Calculated properties

La2PdNiCu (P21/m)
functional: HSE
N(E) within ~0.2 eV of E_F: 0.526 states/eV per atom